Computed values

LDA gives Al-doped rutile TiO2 with 4 Al replacing Ti and 2 O vacancies per 12 formula units (one quasi-random cell, stress-free) (remark: not checked against measurements) an energy relative to 0.667 rutile TiO2 + 0.167 corundum Al2O3 of 311.0 meV per formula unit.